Crystal	Case	Functional	Remark	Result
the aqueous cleavage of the Si-Si bond of Si(SiH3)(OH)2-SiH3 (a cluster model of silicon) by water	6 further explicit waters, in pure water, associative path	ωB97M-V/C-PCM//B3LYP-D4	this method missed its lab check; in ωB97M-V/SMD it lies below a neighboring minimum, so is no barrier from that side	ΔG at 25 °C from the separated reactants to the first transition state (Si–O bond formation with hydrogen transfer) 82.2 kJ/mol
Si–O bond cleavage in Si(GeH3)3-OH (a cluster model of SiGe) by HF in aqueous solution	3 extra explicit H2O, [etchant] = 1 M, associative pathway	r2SCAN-D4/SMD//B3LYP-D4	this method missed its lab check; in ωB97M-V/SMD it lies below a neighboring minimum, so is no barrier from that side	free energy of TS1 with respect to the isolated reactants at 25 °C (Si–F formation with 2 H transfers) 48.7 kJ/mol
Si(OSiH3)(SiH3)2-H cluster (model of silicon's native oxide) with its Si-H bond oxidized by ClO⁻ in water	stepwise oxidative pathway, 1 M etchant, 3 added explicit waters	ωB97M-V/C-PCM//B3LYP-D4	this method missed its lab check; no saddle was found, so a constrained structure stands in for it; in ωB97M-V/SMD it lies below a neighboring minimum, so is no barrier from that side	G_rel of the 1st TS (forming Si–O bond, 25 °C, zero at separated reactants) 20.4 kJ/mol
wet-etch reaction in which aqueous OH⁻ breaks the Ge-Ge bond of germanium modeled as a GeH2(GeH3)-GeH3 cluster	explicit solvation by 6 extra waters, 1 molar etchant, direct channel, not via an adduct	ωB97M-V/C-PCM//B3LYP-D4	this method missed its lab check; no saddle was found, so a constrained structure stands in for it	Gibbs free energy of the first transition state (Ge-O bond formation and Ge-Ge bond cleavage) relative to the separated reactants at 25 °C 101.4 kJ/mol
Al–O bond cleavage in Al(OH)F(H2O)-OAl(OH)2(H2O) (a cluster model of Al2O3) by HF together with H3O⁺ in aqueous solution	1 M pre-complexed etchant, +3 explicit H2O, new metal-ligand bond forms first	LC-ωPBE-D3(BJ)/SMD//B3LYP-D4	this method missed its lab check; includes the metal's uptake of water; the metal may hold too few waters; forms with a further bridge, which can be much lower, were left out	G_rel of the 1st TS (forming Al–F bond, 25 °C, zero at separated reactants) -53.8 kJ/mol; free energy of the second transition state (Al–O bond breaking) relative to the isolated reactants at 25 °C -62.0 kJ/mol; ΔG(separated reactants → product complex) at 25 °C -83.9 kJ/mol
H3PO4-assisted Si-Ge hydrolysis step in aqueous etching of SiGe (modeled by the SiH(OH)2-GeH3 cluster)	3 extra explicit H2O, [etchant] = 1 M, associative pathway	LC-ωPBE-D3(BJ)/SMD//B3LYP-D4	this method missed its lab check; in ωB97M-V/SMD it lies below a neighboring minimum, so is no barrier from that side	ΔG at 25 °C from the separated reactants to the first transition state (Si–O bond formation with hydrogen transfer) 77.4 kJ/mol; free energy of the H-transfer transition state TS3 relative to the isolated reactants at 25 °C 69.6 kJ/mol
Si–O bond cleavage in SiF3-OSi(OH)3 (a cluster model of SiO2) by H3PO4 in aqueous solution	1 further explicit water, etchant at 1 mol/L, associative path	ωB97M-V/C-PCM//B3LYP-D4	this method missed its lab check; no saddle was found, so a constrained structure stands in for it	G_rel of the 1st TS (forming Si–O bond, 25 °C, zero at separated reactants) 20.1 kJ/mol
reaction SiF3-SiH(SiH3)2 + F⁻ (Si-Si cleavage, aqueous, Si cluster model)	3 extra explicit H2O, [etchant] = 1 M, associative pathway	LC-ωPBE-D3(BJ)/SMD//B3LYP-D4	this method missed its lab check; no saddle was found, so a constrained structure stands in for it	G_rel of the 1st TS (forming Si–F bond, 25 °C, zero at separated reactants) 33.4 kJ/mol
cleavage of the Si–Ge bond by aqueous F⁻ in the Si(GeH3)(OH)F-GeH3 cluster model of SiGe	3 extra explicit H2O, [etchant] = 1 M, associative pathway	ωB97M-V/C-PCM//B3LYP-D4	this method missed its lab check; in ωB97M-V/SMD it lies below a neighboring minimum, so is no barrier from that side	G_rel of the 1st TS (forming Si–F bond, 25 °C, zero at separated reactants) 14.3 kJ/mol
solution-phase oxidation by ClO⁻ of the Si–Si linkage in SiH2F–SiH3 (a cluster mimicking silicon, with water as solvent)	stepwise oxidative pathway, 1 M etchant, 3 added explicit waters	PBE0-D3(BJ)/SMD//B3LYP-D4	this method missed its lab check; no saddle was found, so a constrained structure stands in for it	G_rel of the 1st TS (forming Si–O bond, 25 °C, zero at separated reactants) 41.6 kJ/mol
the aqueous cleavage of the Ge-O bond of Ge(OH)3-OSiH3 (a cluster model of SiGe's oxide) by acid hydrolysis with H3O⁺	2 further explicit waters, etchant at 1 mol/L, associative path	LC-ωPBE-D3(BJ)/SMD//B3LYP-D4	this method missed its lab check; in ωB97M-V/SMD it lies below a neighboring minimum, so is no barrier from that side; probably too high, as the hydronium must stay beside the bond	ΔG at 25 °C from the separated reactants to the first transition state (Ge–O bond formation with hydrogen transfer) 38.9 kJ/mol
Ta–O bond cleavage in TaO(OH)2-OTaO(OH)2 (Ta2O5 cluster model) by HF2⁻ and NH4⁺ in aqueous solution	1 M pre-complexed etchant, +3 explicit H2O, new metal-ligand bond forms first	r2SCAN-D4/SMD//B3LYP-D4	this method missed its lab check; in ωB97M-V/SMD it lies below a neighboring minimum, so is no barrier from that side; includes the metal's uptake of water; the metal may hold too few waters; forms with a further bridge, which can be much lower, were left out	ΔG at 25 °C from the separated reactants to the first transition state (Ta–F bond formation with hydrogen transfer) -72.8 kJ/mol
hydrolysis of the Ge–O bond of Ge(OH)3-OSiH3 (a cluster model of SiGe oxide) in aqueous solution	in neat water with 6 additional explicit waters, associative route	LC-ωPBE-D3(BJ)/SMD//B3LYP-D4	this method missed its lab check; in ωB97M-V/SMD it lies below a neighboring minimum, so is no barrier from that side	G_rel of the 1st TS (forming Ge–O bond, 25 °C, zero at separated reactants) 30.2 kJ/mol; relative free energy of the second transition structure (H transfer) at 25 °C, with the sum of the isolated reactants set to zero 31.8 kJ/mol